{"compound": "UNi4Zn", "space_group": "F-43m", "method": "r²SCAN", "largest spin moment within a sphere [μB]": 1.53}
{"compound": "ScGdO₃", "space_group": "R3̄c, No. 167", "method": "r²SCAN", "largest spin moment within a sphere [μB]": 6.84}